DFT results

a 5-atom Mn cluster on bare Si(100), with buckled dimers (p(2×2)), lowest heaped or upright form
functional: r2SCAN+rVV10
remark: may include a change of the surface itself; an atom lies within the surface
minimum Mn-Mn interatomic distance in the cluster: 2.58 Å
shortest bond length to surface Si: 2.47 Å
overall charge state of the cluster from Bader charge analysis: 2.16 e
total Hirshfeld spin moment of the cluster: 4.5 μB
adhesion energy of the cluster to the support, without cluster relaxation energy (positive = attractive): 9.79 eV